Simulation summary

CuY₂Si₃ (P6/mmm, no. 191) / the RPA on formation and cohesion (on PBEsol's orbitals) / atomisation energy per atom within the random phase approximation (RPA) 4.80 eV per atom / formation energy E_f at the RPA level -0.75 eV per atom